{"formula": "BaSr3Ag2", "sg": "C2/m", "xc": "r²SCAN", "first-neighbor distance r(Ag–Ag) [Å]": 2.91, "dNN(Sr–Ag) [Å]": 3.28, "dNN(Ba–Ag) [Å]": 3.42}
{"formula": "CoIn2Te4", "sg": "I-42m", "xc": "r2SCAN+rVV10", "dNN(Co–Te) [Å]": 2.59, "dNN(In–Te) [Å]": 2.81}
{"formula": "Pd8Ga2Bi", "sg": "C2/m", "xc": "r²SCAN", "dNN(Pd–Ga) [Å]": 2.50, "dNN(Pd–Bi) [Å]": 2.72}
{"formula": "LaBiSb", "sg": "Cmce", "xc": "r2SCAN+rVV10", "first-neighbor distance r(Sb–Sb) [Å]": 2.85, "first-neighbor distance r(Bi–Bi) [Å]": 3.17, "dNN(La–Sb) [Å]": 3.22}
{"formula": "Ba5Al", "sg": "C2/m", "xc": "r²SCAN", "dNN(Ba–Al) [Å]": 3.52, "first-neighbor distance r(Ba–Ba) [Å]": 3.97}
{"formula": "Ti4FeIr", "sg": "P4/mmm", "xc": "r²SCAN", "dNN(Ti–Fe) [Å]": 2.58, "dNN(Ti–Ir) [Å]": 2.67}
{"formula": "Ca3AlAs3", "sg": "Cmce", "xc": "r2SCAN+rVV10", "dNN(Al–As) [Å]": 2.44, "dNN(Ca–As) [Å]": 2.93}
{"formula": "NaNbTe2", "sg": "P63/mmc", "xc": "r2SCAN+rVV10", "dNN(Nb–Te) [Å]": 2.81, "dNN(Na–Te) [Å]": 3.14}
{"formula": "LaCu", "sg": "Pm-3m", "xc": "r²SCAN", "dNN(La–Cu) [Å]": 3.16}
{"formula": "Li2MnIrO6", "sg": "C2", "xc": "r2SCAN+U", "dNN(Mn–O) [Å]": 1.89, "dNN(Ir–O) [Å]": 1.91, "dNN(Li–O) [Å]": 1.96}
{"formula": "Y2Pa2Se7", "sg": "Imm2", "xc": "r²SCAN", "dNN(Y–Se) [Å]": 2.83, "dNN(Pa–Se) [Å]": 2.85}
{"formula": "Ra2CdNpO6", "sg": "Fm-3m", "xc": "r²SCAN", "dNN(Np–O) [Å]": 2.06, "dNN(Cd–O) [Å]": 2.28, "dNN(Ra–O) [Å]": 3.08}
{"formula": "Ba2SrPd9", "sg": "R-3m", "xc": "r²SCAN", "first-neighbor distance r(Pd–Pd) [Å]": 2.71, "dNN(Ba–Pd) [Å]": 3.19, "dNN(Sr–Pd) [Å]": 3.19}
{"formula": "RbNa2PtF8", "sg": "P2/m", "xc": "r²SCAN", "first-neighbor distance r(F–F) [Å]": 1.95, "dNN(Pt–F) [Å]": 1.95, "dNN(Na–F) [Å]": 2.26, "dNN(Rb–F) [Å]": 2.78}
{"formula": "Li2BaZrS4", "sg": "I-42m", "xc": "r²SCAN", "dNN(Zr–S) [Å]": 2.41, "dNN(Li–S) [Å]": 2.54, "dNN(Ba–S) [Å]": 3.19}
{"formula": "YMnSi2", "sg": "Cmcm", "xc": "r²SCAN", "first-neighbor distance r(Si–Si) [Å]": 2.32, "dNN(Mn–Si) [Å]": 2.37, "dNN(Y–Si) [Å]": 3.00}
{"formula": "Ni2ZnGe", "sg": "P4/mmm", "xc": "r²SCAN", "dNN(Ni–Ge) [Å]": 2.49, "dNN(Ni–Zn) [Å]": 2.49}
{"formula": "Ba2Au2P", "sg": "C2/m", "xc": "r2SCAN+rVV10", "dNN(Au–P) [Å]": 2.49, "first-neighbor distance r(Au–Au) [Å]": 2.82, "dNN(Ba–P) [Å]": 3.26, "dNN(Ba–Au) [Å]": 3.28}
{"formula": "Ra3Mn2IrO9", "sg": "R-3m", "xc": "r2SCAN+U", "dNN(Ir–O) [Å]": 1.95, "dNN(Mn–O) [Å]": 1.95, "dNN(Ra–O) [Å]": 2.93}
{"formula": "BaSrGe3", "sg": "Cmcm", "xc": "r²SCAN", "first-neighbor distance r(Ge–Ge) [Å]": 2.53, "dNN(Sr–Ge) [Å]": 3.28, "dNN(Ba–Ge) [Å]": 3.51}
{"formula": "Y6CoTe5", "sg": "C2/m", "xc": "r2SCAN+rVV10", "dNN(Y–Co) [Å]": 2.63, "dNN(Y–Te) [Å]": 3.09}
{"formula": "Mg3GaN", "sg": "Pm-3m", "xc": "r²SCAN", "dNN(Mg–N) [Å]": 2.13, "dNN(Mg–Ga) [Å]": 3.01}
{"formula": "KAsSeS", "sg": "Cc", "xc": "r2SCAN+rVV10", "dNN(As–S) [Å]": 2.15, "dNN(As–Se) [Å]": 2.47, "dNN(K–S) [Å]": 3.11}
{"formula": "RhPt2B", "sg": "Cm", "xc": "r²SCAN", "dNN(Rh–B) [Å]": 2.10, "dNN(Pt–B) [Å]": 2.16}
{"formula": "TbMo2SbO9", "sg": "C2/c", "xc": "r²SCAN", "dNN(Mo–O) [Å]": 1.74, "dNN(Sb–O) [Å]": 1.99, "dNN(Tb–O) [Å]": 2.31}
{"formula": "CaAgAuGa2", "sg": "Imm2", "xc": "r²SCAN", "dNN(Au–Ga) [Å]": 2.49, "dNN(Ag–Ga) [Å]": 2.54, "first-neighbor distance r(Ga–Ga) [Å]": 2.62, "dNN(Ca–Au) [Å]": 3.23}
{"formula": "Ce4AmO10", "sg": "I4/mmm", "xc": "r²SCAN", "dNN(Am–O) [Å]": 2.34, "dNN(Ce–O) [Å]": 2.35}
{"formula": "Na2AuH5", "sg": "I4mm", "xc": "r²SCAN", "dNN(Au–H) [Å]": 1.63, "dNN(Na–H) [Å]": 2.53}
{"formula": "Fe4Pt5Ga", "sg": "P4/mmm", "xc": "r²SCAN", "dNN(Pt–Ga) [Å]": 2.67, "dNN(Fe–Pt) [Å]": 2.68}
{"formula": "La5Cu3", "sg": "P4/mmm", "xc": "r²SCAN", "dNN(La–Cu) [Å]": 3.11}
{"formula": "SrNi2GeAs", "sg": "I4mm", "xc": "r²SCAN", "dNN(Ni–Ge) [Å]": 2.35, "dNN(Ni–As) [Å]": 2.36, "dNN(Sr–As) [Å]": 3.26}
{"formula": "RbTlHgCl4", "sg": "P21/m", "xc": "r2SCAN+rVV10", "dNN(Hg–Cl) [Å]": 2.43, "dNN(Tl–Cl) [Å]": 3.08, "dNN(Rb–Cl) [Å]": 3.28}